First-principles data

the reaction IrO(CH2CHCHCH2)* → Ir(CH2CHCHCH2)* + O* on Ir(211) | rev-vdW-DF2 (remark: the barrier may be far too high, as the path may not begin at the reactant's lowest pose) | breaking Ir-O bond distance at the TS 2.41 Å | imaginary frequency of the transition state (magnitude, rigid slab) 150 1/cm | net adsorbate charge at the transition state from Bader analysis -0.72 e | ΔZPE‡ (forward) -0.03 eV